Computed values

r²SCAN+rVV10 gives wurtzite AlN with Li on 8.33% of the cation sites and P on 8.33% of the cation sites (stress-free, one quasi-random Al40Li4P4N48 cell) an effective coordination number of Al of 3.8, an average first-shell bond length of Al of 1.873 Å, an effective coordination number of Li of 3.7, an average first-shell bond length of Li of 1.996 Å, an effective coordination number of P of 3.8 and an average first-shell bond length of P of 1.683 Å.

rev-vdW-DF2//r²SCAN+rVV10 gives the reaction O-H* + Hf(NEtMe)4 → O-Hf(NEtMe)3* + HNEtMe (Hf(NEtMe)4 = tetrakis(ethylmethylamido)hafnium) at a full inhibitor layer of aniline (bound by aniline + OH* → C6H6N* + H2O; 4.2 per nm²), less one molecule per cell, on amorphous HfO2 with 6.7 OH per nm² (1.19 nm² cell) (remark: not checked against measurements; a surface atom is drawn up, over an unknown barrier; an unconfirmed saddle; one patch of a glass that a learned potential made) an energy of the transition state with respect to the separated reactants of 0.25 eV and a transition-state destabilization by the inhibitor (positive if raised), inhibited minus uninhibited surface at their respective best sites of 2.00 eV.

ωB97M-V/C-PCM//B3LYP-D4 gives Ga-Sb bond breaking by HCl(aq) in GaSb modeled as a GaCl2(H2O)-SbH2 cluster (3 additional explicit water molecules, 1 M preassociated etchant, direct pathway without an adduct, not the lowest pathway found) (remark: this method missed its lab check; the metal has fewer neighbors than in many solids, so may react far more easily than its film; the metal may hold too few waters; ωB97M-V's barriers on metals are below measured ones) a maximum Gibbs energy rise from the reactants or any minimum to a later transition state at 25 °C of 84.3 kJ mol⁻¹.

optB88-vdW//rev-vdW-DF2 predicts that SiHCl3* → SiCl3* + H* on the Mo/Si-terminated (110) surface of tetragonal MoSi2 (remark: not checked against measurements) has an energy of reaction with all species adsorbed separately of 0.01 eV.

PBEsol ΔSCF on HSE06 geometries predicts that an O atom (bonded to 1 Ga at 1.89 Å, 1 Zn at 1.93 Å and 1 W at 1.97 Å; bonded to the added W; 1.9 Å into the amorphous InGa3Zn2O8 from the interface) at W on Ga's site with added H (charge +3; spin moment 1 μB; 2.7 Å into the amorphous InGa3Zn2O8 from the interface) in a stack of amorphous InGa3Zn2O8 capped with amorphous Al2O3 (remark: atoms' shifts narrowly missed their lab check; one small model of the interface; includes a wider rearrangement of the stack; a lower structure may be missing) has an O 1s ΔBE, initial-state part (with defect minus without, same atom) of 1.10 eV and a final-state relaxation contribution to the O 1s BE shift vs. the same atom with no defect of -0.35 eV.

HSE06 on r²SCAN geometries predicts that an O atom (bonded to 1 In and 2 Ga; 2.52 Å from the defect) at an O vacancy holding one H (charge +1; as H on metal; the missing O was bonded to 2 In and 2 Zn; nearest metals Zn at 1.8 Å, Zn at 1.8 Å, In at 2.6 Å, In at 2.7 Å and Ga at 2.8 Å) in a-InGaZnO4 model prepared by cooling at 270 K/ps (remark: such values missed their lab check; a learned potential made the glass) has a ¹⁷O QCC (C_Q) of 4.95 MHz.

scalar-relativistic r²SCAN gives a neutral Ca atom interacting with a neutral Sc atom in vacuum (energy: CM frame, scattering: classical, potential: repulsive part, state: lowest found) (remark: not checked against measurements) a diffusion cross section at 100 eV of 3.48 Å², a diffusion cross section at 300 eV of 1.97 Å², a diffusion cross section at 1000 eV of 0.963 Å² and a diffusion cross section at 3000 eV of 0.436 Å².

PBEsol gives Al randomly substituted for Mo in Al8Mo3 (C2/m, No. 12) (c = 6.1/100 per lattice site, or 22% relative to Mo sites only) a minimum interatomic distance r_min for Mo-Mo pairs of 3.24 Å, a minimum Mo–Al nearest-neighbor distance of 2.54 Å and a minimum interatomic distance r_min for Al-Al pairs of 2.56 Å.

LDA on r²SCAN+rVV10 geometries gives ferroelectric t-BaTiO3(001) (P4mm) between (001)-oriented platinum plates with no voltage across them (16 cation planes thick, ending in TiO2 below and BaO above, fcc Pt strained to fit the film, abrupt single-domain model, polarized toward the top interface) (remark: not checked against measurements) an out-of-plane electric field E_z inside the film (negative if antiparallel to P) of 1.5 MV/cm.

ωB97M-V//r²SCAN+rVV10 gives the reaction SiH3CH3(g) → SiH2CH3* + H* (dissociative adsorption) at the two atoms of one dimer (bare Ge and bare Ge) on Si(001)-(2×1):H surface, apart from the reacting sites (in-plane supercell area 2.36 nm²) (remark: r2SCAN+rVV10 missed its lab check on barriers) a surface reaction barrier from the adsorbed reactant, E_act of 0.68 eV, an E_TS − E(separated reactants) of 0.15 eV, a backward reaction barrier of 2.15 eV and an energetic span of the reaction path (largest rise from any state to a later one) of 0.68 eV.

r²SCAN+rVV10 on rev-vdW-DF2 geometries gives an ordered monolayer of the thiol C7H8S (R-SH → RS* + ½ H2, R = benzyl) on bare W(110) surface (remark: this kind of calculation missed its lab check) a coverage Γ of lowest E per molecule (tested at 3.54, 4.04 and 4.72) of 3.54 molecules/nm².

r²SCAN+rVV10//rev-vdW-DF2 gives the reaction AlBr2Cl* → AlBrCl* + Br* on Al-terminated γ-TiAl(110) (remark: this method puts whole depositions too far uphill; the slab's lower magnetic state isn't used) an energy of reaction with all species adsorbed separately of 0.11 eV.

ωB97M-V//PBE0-D3(BJ) predicts that the gas-phase reaction SnH3(NiPr2) → SnH3(NHiPr) + propene (remark: not checked against measurements) has a ΔH‡ (298 K), one step of 257.0 kJ mol⁻¹, a ΔG^‡ for one step at 298 K, 1 bar of 257 kJ mol⁻¹, a ΔG^‡ for one step at 500 K, 1 bar of 257 kJ mol⁻¹ and a ΔG^‡ for one step at 700 K, 1 bar of 256 kJ mol⁻¹.

HSE06 on r²SCAN+rVV10 geometries predicts that orthorhombic antipolar Hf0.5Zr0.5O2 (space group No. 61, Pbca) containing magnesium on 6.25% of its cation sites and charge-balancing oxygen vacancies on 3.12% of its O sites (fully relaxed, single Hf15Zr15Mg2O62 SQS) (remark: not checked against measurements) has a highest occupied level relative to that of the polar Pca2_1 phase, aligned at the anions of -0.06 eV and an anion-aligned conduction band edge, with the polar Pca21 phase's conduction band edge as zero of -0.06 eV.

HSE06 (relaxed in HSE06) predicts that an O vacancy holding one H in amorphous In-Ga-Zn oxide (In:Ga:Zn = 2:3:1) (mean over sites) (remark: a learned potential made the glass; not checked against measurements; the RPA puts such levels lower in energy; some of its traps are shallow in r2SCAN, and may ionise in a larger cell) has an E_c − ε(1+/1-) of -0.55 eV and a (+1/-1) charge transition level below the conduction band minimum, after any downhill hop in each charge state of -0.63 eV.

r²SCAN molecular dynamics predicts that a knocked-on arsenic atom in GaAs (F-43m, No. 216) (PKA bonded to 4 Ga, 144-atom supercell, 0 K, recoil along [-0.08 -1 -0.75], 33° from the direction to a bonded neighbor, impact parameter 0.6 Å relative to the As atom 4.0 Å ahead) (remark: not checked against measurements; from the kinematics of one head-on collision with a free atom) has a minimum incident H ion energy to transfer the threshold displacement energy (any surviving defect) of 452 eV, a minimum incident He ion energy to transfer the threshold displacement energy (any surviving defect) of 123 eV, a minimum incident B ion energy to transfer the threshold displacement energy (any surviving defect) of 53.8 eV, a minimum incident F ion energy to transfer the threshold displacement energy (any surviving defect) of 36.7 eV, a minimum incident Ar ion energy to transfer the threshold displacement energy (any surviving defect) of 26.1 eV and a minimum incident As ion energy to transfer the threshold displacement energy (any surviving defect) of 23.7 eV.